DFT results

Calculations on orthorhombic Br$_{3}$ClCs$_{2}$Hg (Immm) with BEEF-vdW yield a theoretical electronic band gap of 1.5 eV.
With DFT-PBEsol, we obtain for monoclinic ordered In$_{0.2}$Al$_{0.8}$P$_{0.2}$As$_{0.8}$ (Cm) an E$_{f}$ of -0.4 eV/atom.
With HSE06+D3(BJ), we obtain for a sheet of Ta2Te2Se (C2/m) (1 layer) (remark: doubtful: it includes the strain energy of another functional's geometry) an E$_{f}$ of -0.4 eV/atom.
Calculations on a neutral As-on-P antisite in In6PAs5 (R3) (48-atom cell, from the pure elements) with DFT (r2SCAN) yield a formation energy of 0.0 eV.
With vdW-DF3-opt1, we obtain for a rhombohedral C$_{2}$TeY$_{4}$(11$\bar{2}$0) slab (R$\bar{3}$m) (9.2 Å film) a vacuum work function of 3.4 eV.
Calculations on cubic Al$_{3}$MgPd$_{4}$ (Im$\bar{3}$m) with DFT-PBEsol yield a transverse elastic wave velocity in the polycrystal of 2.478 km s⁻¹ and a Θ$_{D}$ (elastic) of 341.8 K.
Calculations on a monoclinic ordered K$_{0.4}$Li$_{0.6}$Br(010) slab (C2/m) (8.4 Å film) with HISS yield an ionisation energy of 7.5 eV.
Calculations on monoclinic Pt$_{3}$Se$_{8}$Sn (P2/m) with r²SCAN+D3(BJ) yield a unit-cell edge length a of 6.482 Å, a cell length b of 3.746 Å and a lattice parameter c of 11.14 Å.